Simulation summary

crystal, system, functional, remark, result
a free-standing (110) film of 8 cation layers cut from monoclinic (P21/c) HfO2, with 2 × (O replaced by 2 F) on each face per 38 Å² cell, r2SCAN+rVV10, not checked against measurements, "surface relaxation of the metal-layer spacing d_1,2 compared with the bulk crystal (first layer outermost, mean of both surfaces) 3.5 %; surface relaxation of the metal-layer spacing d_2,3 compared with the bulk crystal (first layer outermost, mean of both surfaces) -2.1 %; surface relaxation of the metal-layer spacing d_3,4 compared with the bulk crystal (first layer outermost, mean of both surfaces) 2.0 %; surface relaxation of the metal-layer spacing d_4,5 compared with the bulk crystal (first layer outermost, mean of both surfaces) -1.0 %"
"substrate-free Hf0.5Zr0.5O2 film with a thickness of 4 cation layers, cut parallel to the (010) plane of the polar Pca21 crystal", "polar axis: c, ordering: alternate Hf and Zr planes, adsorbate loading per face: 2 H2O per 27 Å²", r2SCAN+rVV10, not checked against measurements, "surface relaxation of the metal-layer spacing d_1,2 compared with the bulk crystal (first layer outermost, mean of both surfaces) -1.4 %; surface relaxation of the metal-layer spacing d_2,3 compared with the bulk crystal (first layer outermost, mean of both surfaces) 0.0 %"
a free-standing (010) film of 2 cation layers cut from polar orthorhombic (Pca21) ZrO2, "polar axis c, with 2 × (O replaced by 2 F) on each face per 27 Å² cell", r2SCAN+rVV10, "not checked against measurements; the film left that phase as it relaxed, and what it became depends on the search", "surface relaxation of the metal-layer spacing d_1,2 compared with the bulk crystal (first layer outermost, mean of both surfaces) 19.7 %"
a free-standing (101) film of 4 cation layers cut from anatase (I41/amd) TiO2, "2×1 cell, with 4 H2O taken up on each face per 39 Å² cell", r2SCAN+rVV10, not checked against measurements, "surface relaxation of the metal-layer spacing d_1,2 compared with the bulk crystal (first layer outermost, mean of both surfaces) 0.2 %; surface relaxation of the metal-layer spacing d_2,3 compared with the bulk crystal (first layer outermost, mean of both surfaces) -0.2 %"